First-principles data

When Li4Sr3Bi4 (Immm) is calculated with r²SCAN+rVV10, the formation energy from the elements is -0.91 eV atom⁻¹.
We ran DFT-PBE on PdPb2 (Fm-3m) and found that its formation energy from the elements is -0.17 eV atom⁻¹.
We ran r²SCAN+rVV10 on SCl4 (Cmmm) and found that its formation energy from the elements is -0.13 eV atom⁻¹.
We ran DFT-r2SCAN on NaAlSe2 (Pna2_1) and found that its formation energy from the elements is -1.22 eV atom⁻¹.
We ran DFT-r2SCAN on B3AsSe6 (P31m) and found that its formation energy from the elements is -0.05 eV atom⁻¹.
We ran DFT-r2SCAN on NpB2C (R-3m) and found that its formation energy from the elements is -0.51 eV atom⁻¹.
In the lab, PuCl3 (P63/m) shows a formation enthalpy of -229.8 kcal/mol (298 K). When PuCl3 (plutonium(III) chloride) (P6_3/m) is calculated with DFT-r2SCAN, the formation energy from the elements is -2.46 eV atom⁻¹.
When hexagonal dimanganese phosphide is calculated with DFT-r2SCAN, the formation energy from the elements is -0.54 eV atom⁻¹.